DFT results

bare Si(100), with buckled dimers (p(2×2)), surface Si atom (bonded to 3 Si, and to O of the adsorbate; 0.5 Å below the adsorbate-free surface's top heavy atom) beside intact adsorbed Cr(CO)6, coverage 0.85 per nm² by r²SCAN+rVV10 → minimum Si–Si bond length 2.33 Å, largest bond length d(Si–Si) 2.35 Å, r(Si_surf–O_ads) 1.83 Å